First-principles data

YInSSe2, Ca substituting for Y in a sheet, 25% Ca; PW91 (remark: doubtful); work function: 7.30 eV
NaTl-type LiZn (111) surface (space group Fd3̄m), 7.1 Å thick film; DFT-LDA; work function: 3.06 eV
orthorhombic MoTaW (100) surface (space group Fmm2), 7.9 Å thick film; DFT (PBEsol); work function: 4.17 eV
HfTaC2 (space group P4/mmm), (110) surface, 9.0 Å film; DFT (PBE); work function: 3.25 eV